Simulation summary

ZnPdO₂ (P4₂/mmc), temperature: 900, bands: hse06, carriers: electrons, doping: 19 by perturbation theory (r2SCAN) => electronic dielectric constant supplied to AMSET 6.4
Mg₄Cu₂₀CdZn₁₅ (R3̄m), (101̄4)-oriented surface by DFT (r2SCAN) => E_surf 1.37 J/m^2
K₂CuVS₄ (Fddd) by DFT (r2SCAN) => ΔH_f -1.18 eV atom⁻¹
Nd3Se4 (I-43d) by r2SCAN+rVV10 => ΔH_f -2.17 eV atom⁻¹
(NO)(PF₆) (nitrosyl hexafluorophosphate) (P2₁2₁2₁) by r2SCAN+rVV10 => total magnetic moment per atom 0.00 μ_B/atom
NbI₃ (niobium(III) iodide) (Pmmn), (010)-oriented surface by r2SCAN+rVV10 => E_surf 0.14 J/m^2
MnVO₃ (Cc) by r2SCAN+U, with HSE06's ε∞ => frequency of the highest optical mode at the Γ point (LO–TO splitting included) 760 1/cm, highest principal index of refraction 2.70
Re₂C (P6₃/mmc) by DFT (r2SCAN) => volume 11.5 A^3/atom
ZnSnTeO₆ (P4₂nm), temperature: 300 by Boltzmann equation in PET-MAD, on a structure that the potential relaxed and DFT didn't => proportion of lattice thermal conductivity due to interband phonon tunnelling at 300 K (Boltzmann transport, machine-learned interatomic potential) 2.76 %, four-phonon scattering fraction for heat-carrying phonons at 300 K (BTE, MLIP) 6.5 %, mean free path above which phonons carry half of the heat at 300 K (Boltzmann transport, machine-learned potential) 53.3 nm, lattice thermal conductivity along the a axis at 300 K from the Boltzmann transport equation with a machine learning interatomic potential 14.21 W/m-K, lattice thermal conductivity along the b axis at 300 K from the Boltzmann transport equation with a machine-learning potential 14.21 W/m-K, c-axis κ_lat at 300 K from Boltzmann transport with a machine-learned force field 13.62 W/m-K
BeSnP2 (I-42d), temperature: 300 by DFT-PBEsol => phonon contribution to the thermal conductivity along c at 300 K (Peierls–Boltzmann equation, GGA-PBEsol) 29.21 W/m-K
Mg2SeS (R-3m), (10-17) surface by r2SCAN+rVV10 => E_surf 0.68 J/m^2
RbSnBi (C222₁), temperature: 300 by DFT (r2SCAN) => lattice thermal conductivity along [001] at 300 K obtained by solving the BTE with r2SCAN force constants 0.25 W/m-K
Cs₃Rb₅(SeH)₄I₄ (R3m) by r2SCAN+rVV10 => density ρ 3.58 g/cm^3, energy above the convex hull of competing phases 28 meV per atom, cohesive energy (E_coh) 2.81 eV atom⁻¹
α-aluminum(III) oxide (R3̄c), temperature: 300, grain: 20 by hybrid DFT (HSE06) => maximum directional lattice thermal conductivity κ_lat at T = 300 K (BTE with HSE06 force constants) 38.65 W/m-K, isotropic average of κ_l at 300 K in the absence of isotopic disorder (HSE06 Boltzmann transport calculation) 36.38 W/m-K, relative weight of the four-phonon channel in the scattering of phonons that carry heat, from HSE06-based Boltzmann transport at 300 K 3.1 %, mean free path above which phonons carry half of the heat at 300 K (Boltzmann transport, HSE06) 50.8 nm, κ_ph(300 K) along a from HSE06 Boltzmann transport calculations 35.16 W/m-K, phononic thermal conductivity κ_ph parallel to the crystallographic b axis at 300 K from the BTE at the HSE06 level 35.16 W/m-K; vs measured: thermal conductivity = 0.3 W/(cm K) (corundum, in the basal plane, 298 K)
orthorhombic nickel monogermanide, (210)-oriented surface, without spin polarization by DFT (r2SCAN) => vacuum work function 4.97 eV
Dy₂MgTa₂WN₆ (Cmcm), (001)-oriented surface by DFT (r2SCAN) (remark: may be polar) => E_surf 3.69 J/m^2
InPb₂Bi (P6̄m2), (112̄0)-oriented surface by r2SCAN+rVV10 => E_surf 0.44 J/m^2
Cs₂HgCdF₆ (Fm3̄m), gap: HSE06, wavelength: 589, thickness: 500 by DFT (r2SCAN) => calculated Kane energy parameter of the lowest vertical band-to-band transition 0.00 eV
CsLiWO₄ (lithium cesium tungstate) (I4̄), (001)-oriented surface by DFT (r2SCAN) (remark: perhaps lowered by a distortion) => E_surf 0.36 J/m^2
Ti₂Nb₇O₉ (P4/mmm) by r2SCAN+U => ΔH_f -2.35 eV atom⁻¹
KNaSb2O6 (R-3) by DFT (r2SCAN) => shear modulus μ 39 GPa, modulus of elasticity in tension 100 GPa
Mg6Sn2Sb (P-3m1), (01-12) surface by DFT (r2SCAN) => vacuum work function 3.47 eV
Ba3Ca2Ge2N6 (C2/m) by r2SCAN with the gap of HSE06, with independent particles => imaginary part of the film's refractive index at 193 nm 1.22, film refractive index at 193 nm 2.28
Ti₃C₂O₂ (R3̄m), spin-orbit: if heavy by DFT (r2SCAN) => r2SCAN resistivity of a square wire of width 8 nm at 300 K, including any spin-orbit correction 78.9 μΩ·cm
(NH₄)₂BiTeF₃ (P3m1) by hybrid DFT (HSE06) => calculated E_g^dir 2.25 eV
Ti₃AgN (Pm3̄m) by DFT (r2SCAN) => density ρ 6.24 g/cm^3, energy above the convex hull of competing phases 30 meV per atom, cohesive energy (E_coh) 5.21 eV atom⁻¹, electronic DOS g(E_F) 0.49 per eV per atom
AuSn₂P₃ (Cc) by DFT (r2SCAN) => density ρ 5.99 g/cm^3, energy above the convex hull of competing phases 56 meV per atom, cohesive energy (E_coh) 3.38 eV atom⁻¹, electronic DOS g(E_F) 0.01 per eV per atom
AlTa₄Te₄ (Pbam) by rev-vdW-DF2 => density ρ 8.92 g/cm^3, energy above the convex hull of competing phases 12 meV per atom, electronic DOS g(E_F) 0.64 per eV per atom
Pt₃As₂Se₉ (P31m) by r2SCAN+D4 => density ρ 7.04 g/cm^3, energy above the convex hull of competing phases 12 meV per atom
Tl₄CdNb₂O₈ (P4̄) by hybrid DFT (HSE06) => calculated band gap E_g 2.72 eV
In₃SnO₆ (Ia3̄) by DFT (r2SCAN) => density ρ 6.93 g/cm^3, cohesive energy (E_coh) 4.48 eV atom⁻¹, electronic DOS g(E_F) 0.081 per eV per atom
Sc₇Ni₂Ga (Pmmn) by r2SCAN, from the Fermi surface => average plasma frequency ω_p 0.96 eV